Calculated properties

## rhombohedral I₂Pb₂Te (R-3m), scheme: MBD-FI, parts: layers
HSE06 without dispersion (on r²SCAN+rVV10's structures) results
exfoliation energy in HSE06 without a dispersion term: -0.9 meV/Å²

## monoclinic ScSe₂Te₂Y (P2₁/c)
r²SCAN results
bulk modulus: 43 GPa

## La3Al5O12 (Ia-3d)
HSE06 results
magnetic moment: 0.00 μB per atom

## rhombohedral AlCo₃Fe₂NiSi (R3m)
r²SCAN results
formation energy: -0.39 eV per atom

## ZnGaSbTe (Pmc21), temperature: 600, bands: hse06, carriers: electrons, doping: 19
strained cells' stresses (r²SCAN) results
longitudinal modulus, as AMSET was given it: 85 GPa

## orthorhombic MgSb₄Zn (F222)
r²SCAN results
calculated band gap: 0.79 eV

## Cs3Ti2S2Br7 (Cmcm)
r²SCAN results
formation energy: -1.73 eV per atom

## triclinic La₃Mg₂Nb₃O₁₄ (P1)
r²SCAN with the gap of HSE06, with independent particles results
film's extinction coefficient k at 193 nm: 1.19
film's refractive index n at 193 nm: 2.43